First-principles data

crystal & symmetry & theory & result \\
\hline
hexagonal Tb3WO6(BO3) & No. 173 & r2SCAN meta-GGA & m_h* (ab plane) 8.0 m₀; hole effective mass along [001] 1.6 m₀ \\
triclinic Mg8V5O16 & No. 1 & r²SCAN+U & [1−10] hole mass 40 m₀ \\
monoclinic Na5CaTaP4 & No. 9 & r2SCAN meta-GGA & m_h at 7° to the (001) plane normal 1.9 m₀; effective mass of holes in the b direction 6.3 m₀; valence-band hole effective mass at an angle of 7° to a 12 m₀ \\
triclinic Ca3SiO4Br2 & No. 2 & r2SCAN meta-GGA & effective mass of holes in the b direction 1.2 m₀; m* of holes at 3° from the normal to (100) 26 m₀; m_h at 12° to the (001) plane normal 48 m₀ \\
triclinic BaSr2Ge3S9 & No. 2 & r²SCAN+rVV10 & [1−10] hole mass 0.44 m₀; effective mass of holes at an angle of 26° to [110] 15 m₀; hole mass 15° off the c-axis 28 m₀ \\
Al17O21N3 & P1 & r2SCAN meta-GGA & m_h at 7° to the (001) plane normal 5.9 m₀; effective mass of holes at 40° to the b-axis 8.3 m₀; valence-band hole effective mass at an angle of 40° to a 37 m₀ \\
rhombohedral ErBe3P3 & No. 148 & r2SCAN meta-GGA & m_h* (ab plane) 0.29 m₀; hole effective mass along [001] 0.52 m₀ \\
monoclinic C10H8Br2N2Pb & No. 15 & r²SCAN+rVV10 & effective mass of holes at an angle of 10° to [101] 2.0 m₀; effective mass of holes in the b direction 3.2 m₀; effective mass of holes at an angle of 26° to [10−1] 4.6 m₀ \\